Simulation summary

We ran PET-OMat-S (machine-learned potential) on a two-dimensional (2D) nanosheet of MoSeTe (in-plane strain: +1.5%, biaxial) and found that its strain-induced change in total energy is 4.407 meV/atom and its average in-plane stress σ$_{2D}$ (+ tensile, − compressive) is 1.338 N/m.
When Li$_{2}$VTaO$_{6}$ (lithium vanadium tantalum oxide) [R3, rhombohedral] (lattice fixed to that of Li$_{2}$NbTaO$_{6}$) is calculated with PBEsol, the calculated band gap is 2.80 eV.
We ran rev-vdW-DF2 on SbBN$_{2}$ [Amm2, orthorhombic] and found that its density is 5.243 g/cm3, its mean nearest-neighbour distance is 1.607 Å, its unit-cell parameter a is 16.75 Å, its b-axis length is 5.260 Å, its c is 4.619 Å and its average nearest-neighbor distance at the 3-coordinate Sb site is 2.263 Å.
As measured, unstrained MnNi3 (Pm-3m) has an ordered moment of 3.18 μB (powder, for Mn, ordered, W = 0.905, neutron diffraction). When L12 MnNi3 [Pm-3m] (-1% uniaxial strain along [111]) is calculated with PBE, the electronic density of states near the Fermi level (within about 0.2 eV) is 1.014 states/eV per atom, the spin polarization P close to the Fermi level is 1.71 %, the largest local magnetic moment (spin contribution) is 3.225 μ_B, the strain-induced change in total energy is 1.131 meV/atom and the stress along the uniaxial loading direction (positive for tension) is -3.216 GPa.
We ran r2SCAN on NiZnSn$_{2}$ intermetallic [P$\bar{3}$m1, trigonal] (-3% (0001) biaxial strain, out-of-plane dimension fixed) and found that its calculated band gap is 0.00 eV.
When Cu$_{2}$TeSe [P$\bar{6}$m2, hexagonal] is calculated with MACE-MPA-0 (machine-learned potential), the volume is 23.1 A^3/atom.
When PbVSe$_{3}$ (lead vanadium selenide) [Pm$\bar{3}$m, cubic] is calculated with PBEsol (remark: not the ground state; without LO-TO splitting), the maximum zone-center phonon frequency (no LO-TO splitting) is 239 cm-1.
We ran PBE on In$_{4}$As$_{3}$P [P$\bar{4}$3m, cubic] (+2.4% (001) biaxial strain, out-of-plane dimension fixed) and found that its calculated band gap is 0.00 eV.
When V$_{2}$Al$_{3}$C$_{4}$ (vanadium aluminum carbide) [P6$_{3}$/mmc, hexagonal] is calculated with PBE, the volume is 10.4 A^3/atom.
When layered LiNbO$_{2}$ is calculated with GW (G0W0@PBE), the calculated band gap is 2.36 eV.
When VSnS2Se2 [P3m1] (+1.6% biaxial strain in the (0001) plane, other dimensions held) is calculated with rev-vdW-DF2, the electronic density of states near the Fermi level (within about 0.2 eV) is 0.507 states/eV per atom, the spin polarization P close to the Fermi level is 79.41 %, the largest local magnetic moment (spin contribution) is 1.220 μ_B, the strain-induced change in total energy is 4.809 meV/atom and the mean in-plane stress σ$_{∥}$ (positive = tensile) is 2.108 GPa.
When TaPdGe (tantalum palladium germanide) [P4/nmm, tetragonal] is calculated with r2SCAN, the density is 11.82 g/cm3, the mean nearest-neighbour distance is 2.618 Å, the unit-cell parameter a is 3.874 Å, the c is 6.742 Å and the average nearest-neighbor distance at the 12-coordinate Ta site is 2.814 Å.